DFT results

In3MgLa4 (No. 166)
functional: DFT-PBEsol
volume: 29.7 Å³ per atom